Computed values

According to HSE06 on r2SCAN geometries, an O atom (bonded to 1 In and 3 Zn; 3.35 Å from the defect) at an O vacancy (charge 0; the missing O was bonded to 3 In; nearest metals In at 1.7 Å, In at 1.9 Å, In at 2.0 Å, Zn at 3.1 Å and Zn at 3.4 Å) in amorphous InGaZnO4 of low density (4.75 g/cm³) (remark: such values missed their lab check; a learned potential made the glass) has a ¹⁷O quadrupole coupling constant (C_Q) of -1.24 MHz.
According to LAK on r2SCAN geometries, an O atom (bonded to 2 In and 2 Zn; 2.22 Å from the defect) at interstitial H (charge -1; as a hydroxyl; nearest metals Zn at 2.4 Å, Zn at 2.4 Å, In at 2.6 Å, In at 2.7 Å and In at 2.9 Å) in amorphous multicomponent oxide with In, Ga and Zn cations in a mole ratio of 3:1:2 (remark: such values missed their lab check; a learned potential made the glass; the structure isn't a minimum in HSE06; it may ionize in a larger cell; metals trap two of the electrons, and in HSE06 such forms are almost never as stable as charge +1; includes a lasting rearrangement of the glass) has a ¹⁷O quadrupole coupling constant (C_Q) of -1.54 MHz.
At the HSE06 on r2SCAN geometries level, an O atom (bonded to 4 In; 3.78 Å from the defect) at an O vacancy (charge +2; the missing O was bonded to 4 In; nearest metals In at 2.1 Å, In at 2.3 Å, In at 2.7 Å, In at 2.9 Å and In at 3.2 Å) in amorphous multicomponent oxide with In, Ga and Zn cations in a mole ratio of 10:1:1 (remark: such values missed their lab check; a learned potential made the glass) shows a ¹⁷O quadrupole coupling constant (C_Q) of -2.61 MHz.
According to LAK on r2SCAN geometries, an O atom (bonded to 3 In and 1 Zn at 1.96 to 2.42 Å) in amorphous multicomponent oxide with In, Ga and Zn cations in a mole ratio of 2:1:1 (defect-free, quenched sample 6) (remark: such values missed their lab check; a learned potential made the glass) has a ¹⁷O quadrupole coupling constant (C_Q) of 3.06 MHz.
At the HSE06 on r2SCAN geometries level, an O atom (bonded to 3 Ga; 3.14 Å from the defect) at an O vacancy (charge 0; the missing O was bonded to 3 Ga; nearest metals Ga at 1.3 Å, Ga at 1.8 Å, Ga at 1.9 Å, Ga at 3.2 Å and Ga at 3.4 Å) in amorphous Ga₂O₃ (a-Ga₂O₃) (remark: such values missed their lab check; a learned potential made the glass; includes a lasting rearrangement of the glass) shows a ¹⁷O quadrupole coupling constant (C_Q) of 5.66 MHz.
According to HSE06 on r2SCAN geometries, an O atom (bonded to 4 In; 3.86 Å from the defect) at an O vacancy holding one H (charge -1; as H on metal; the missing O was bonded to 3 In; nearest metals In at 2.1 Å, In at 2.4 Å, In at 2.5 Å, In at 3.2 Å and In at 3.6 Å) in amorphous In₂O₃ (a-In₂O₃) (remark: such values missed their lab check; a learned potential made the glass; it may ionize in a larger cell; metals trap two of the electrons, and in HSE06 such forms are almost never as stable as charge +1; includes a lasting rearrangement of the glass) has a ¹⁷O quadrupole coupling constant (C_Q) of 2.65 MHz.
According to r²SCAN, an O atom (bonded to 2 In, 1 Ga and 1 Zn; 3.28 Å from the defect) at interstitial H (charge -1; as a hydroxyl; nearest metals In at 2.3 Å, Zn at 2.5 Å, In at 2.6 Å, Zn at 2.8 Å and In at 2.9 Å) in amorphous multicomponent oxide with In, Ga and Zn cations in a mole ratio of 4:2:3 (remark: such values missed their lab check; a learned potential made the glass; metals trap two of the electrons, and in HSE06 such forms are almost never as stable as charge +1; includes a lasting rearrangement of the glass; the sign means little, as η is near 1) has a ¹⁷O quadrupole coupling constant (C_Q) of -2.09 MHz and a η (EFG) of 0.93.
At the r²SCAN level, an O atom (neighbours Ga at 1.81 Å (which has 4 O), Ga at 1.97 Å (5 O), In at 2.10 Å (5 O); 2.43 Å from the defect) at interstitial H (charge -1; as H on metal; nearest metals Ga at 1.5 Å, Ga at 2.5 Å, In at 2.5 Å, Ga at 3.0 Å and Ga at 3.2 Å) in a-In-Ga-O (cation ratio In:Ga = 1:5) (remark: such values missed their lab check; a learned potential made the glass; usually not the lowest form at this charge; includes a lasting rearrangement of the glass; the sign means little, as η is near 1) shows a ¹⁷O quadrupole coupling constant (C_Q) of 4.75 MHz and a η (EFG) of 0.94.
According to HSE06 on r2SCAN geometries, an O atom (neighbours Zn at 2.02 Å (which has 4 O), Zn at 2.04 Å (4 O), Zn at 2.05 Å (4 O), In at 2.20 Å (5 O); 2.07 Å from the defect) at an O vacancy (charge +2; the missing O was bonded to 1 In and 3 Zn; nearest metals Zn at 1.9 Å, In at 2.6 Å, Zn at 2.7 Å, Zn at 2.7 Å and Zn at 3.1 Å) in a-In-Zn-O (cation ratio In:Zn = 1:3) (remark: such values missed their lab check; a learned potential made the glass) has a ¹⁷O quadrupole coupling constant (C_Q) of -2.98 MHz and a η (EFG) of 0.44.
According to r²SCAN, an O atom (bonded to 4 In; 3.24 Å from the defect) at interstitial H (charge -1; as H on metal; nearest metals In at 1.8 Å, In at 2.0 Å, In at 2.4 Å, In at 3.2 Å and In at 3.6 Å) in amorphous multicomponent oxide with In, Ga and Zn cations in a mole ratio of 4:1:1 (remark: such values missed their lab check; a learned potential made the glass; the structure isn't a minimum in HSE06; usually not the lowest form at this charge; includes a lasting rearrangement of the glass; the sign means little, as η is near 1) has a ¹⁷O quadrupole coupling constant (C_Q) of 1.62 MHz and a η (EFG) of 1.
According to r2SCAN with semicore states, an O atom (bonded to 1 In, 2 Ga and 1 Zn at 1.88 to 2.41 Å) in amorphous In-Ga-Zn oxide (In:Ga:Zn = 1:4:1) (defect-free, quenched sample 1) (remark: such values missed their lab check; a learned potential made the glass) has a ¹⁷O quadrupole coupling constant (C_Q) of -3.57 MHz.
At the HSE06 on r2SCAN geometries level, an O atom (bonded to 4 In at 2.11 to 2.60 Å) in a-In-Ga-O (cation ratio In:Ga = 3:1) (defect-free, quenched sample 2) (remark: such values missed their lab check; a learned potential made the glass) shows a ¹⁷O quadrupole coupling constant (C_Q) of 2.78 MHz.
At the LAK on r2SCAN geometries level, an O atom (bonded to 1 In, 1 Ga and 2 Zn at 1.88 to 2.25 Å) in amorphous In-Ga-Zn oxide (In:Ga:Zn = 1:3:6) (defect-free, quenched sample 3) (remark: such values missed their lab check; a learned potential made the glass) shows a ¹⁷O quadrupole coupling constant (C_Q) of -2.80 MHz.
According to HSE06 on r2SCAN geometries, an O atom (bonded to 2 In and 1 Ga at 1.81 to 2.45 Å) in amorphous multicomponent oxide with In, Ga and Zn cations in a mole ratio of 2:2:1 (defect-free, quenched sample 6) (remark: such values missed their lab check; a learned potential made the glass) has a ¹⁷O quadrupole coupling constant (C_Q) of 4.73 MHz.
According to r²SCAN, an O atom (bonded to 3 In and 1 Ga; 2.81 Å from the defect) at an O vacancy holding one H (charge +1; as H on metal; the missing O was bonded to 2 In and 2 Zn; nearest metals Zn at 1.8 Å, In at 2.2 Å, Zn at 2.6 Å, In at 3.1 Å and Ga at 3.1 Å) in amorphous multicomponent oxide with In, Ga and Zn cations in a mole ratio of 3:1:1 (remark: such values missed their lab check; a learned potential made the glass) has a ¹⁷O quadrupole coupling constant (C_Q) of 2.04 MHz and a η (EFG) of 0.76.
According to HSE06 on r2SCAN geometries, an O atom (bonded to 2 Ga and 2 Zn; 3.89 Å from the defect) at interstitial H (charge +1; as a hydroxyl; nearest metals Ga at 2.4 Å, Zn at 2.4 Å, Zn at 2.4 Å, Zn at 2.7 Å and Zn at 2.9 Å) in a-Ga-Zn-O (cation ratio Ga:Zn = 1:2) (remark: such values missed their lab check; a learned potential made the glass; includes a lasting rearrangement of the glass) has a ¹⁷O quadrupole coupling constant (C_Q) of -0.57 MHz.
At the r²SCAN level, an O atom (bonded to 2 Ga and 1 Zn; 3.34 Å from the defect) at an O vacancy holding one H (charge -1; as H on metal; the missing O was bonded to 3 In and 1 Ga; nearest metals Ga at 2.3 Å, In at 2.3 Å, In at 2.4 Å, In at 2.5 Å and Zn at 3.1 Å) in amorphous multicomponent oxide with In, Ga and Zn cations in a mole ratio of 1:2:1 (remark: such values missed their lab check; a learned potential made the glass; it may ionize in a larger cell; metals trap two of the electrons, and in HSE06 such forms are almost never as stable as charge +1; includes a lasting rearrangement of the glass) shows a ¹⁷O quadrupole coupling constant (C_Q) of 5.34 MHz and a η (EFG) of 0.65.
At the r²SCAN level, an O atom (of a hydroxyl; neighbours Zn at 2.16 Å (which has 6 O), In at 2.19 Å (5 O), Zn at 2.28 Å (5 O); H at 0.974 Å; 0.97 Å from the defect) at interstitial H (charge -1; as a hydroxyl; nearest metals Zn at 2.5 Å, Zn at 2.5 Å, Zn at 2.6 Å, In at 2.7 Å and In at 2.7 Å) in amorphous multicomponent oxide with In, Ga and Zn cations in a mole ratio of 2:1:3 (remark: such values missed their lab check; a learned potential made the glass; metals trap two of the electrons, and in HSE06 such forms are almost never as stable as charge +1; includes a lasting rearrangement of the glass) shows a ¹⁷O quadrupole coupling constant (C_Q) of -5.82 MHz and a η (EFG) of 0.56.
According to HSE06 on r2SCAN geometries, an O atom (bonded to 1 In and 2 Ga; 2.57 Å from the defect) at interstitial H (charge -1; as a hydroxyl; nearest metals Ga at 2.5 Å, Ga at 2.7 Å, In at 2.8 Å, In at 3.0 Å and Ga at 3.2 Å) in amorphous multicomponent oxide with In, Ga and Zn cations in a mole ratio of 2:3:1 (remark: such values missed their lab check; a learned potential made the glass; it may ionize in a larger cell; metals trap two of the electrons, and in HSE06 such forms are almost never as stable as charge +1; the sign means little, as η is near 1) has a ¹⁷O quadrupole coupling constant (C_Q) of 5.38 MHz.
At the HSE06 on r2SCAN geometries level, an O atom (bonded to 1 In, 1 Ga and 1 Zn; 2.96 Å from the defect) at an O vacancy holding one H (charge +1; as H on metal; the missing O was bonded to 1 In, 1 Ga and 2 Zn; nearest metals In at 2.0 Å, Zn at 2.3 Å, Zn at 2.4 Å, Ga at 2.7 Å and Zn at 3.5 Å) in amorphous multicomponent oxide with In, Ga and Zn cations in a mole ratio of 1:1:2 (remark: such values missed their lab check; a learned potential made the glass; includes a lasting rearrangement of the glass) shows a ¹⁷O quadrupole coupling constant (C_Q) of 3.47 MHz.
At the r²SCAN level, an O atom (bonded to 1 In, 1 Ga and 1 Zn; 3.26 Å from the defect) at interstitial H (charge -1; as H on metal; nearest metals Zn at 1.8 Å, In at 1.9 Å, Ga at 2.9 Å, Zn at 3.1 Å and In at 3.1 Å) in amorphous multicomponent oxide with In, Ga and Zn cations in a mole ratio of 3:2:1 (remark: such values missed their lab check; a learned potential made the glass; usually not the lowest form at this charge) shows a ¹⁷O quadrupole coupling constant (C_Q) of 5.39 MHz and a η (EFG) of 0.71.
According to LAK on r2SCAN geometries, an O atom (bonded to 2 Ga and 1 Zn; 2.91 Å from the defect) at an O vacancy (charge 0; the missing O was bonded to 2 Ga and 1 Zn; nearest metals Ga at 1.4 Å, Ga at 1.6 Å, Zn at 1.7 Å, Zn at 3.3 Å and Zn at 3.4 Å) in a-Ga-Zn-O (cation ratio Ga:Zn = 1:5) (remark: such values missed their lab check; a learned potential made the glass) has a ¹⁷O quadrupole coupling constant (C_Q) of 5.08 MHz.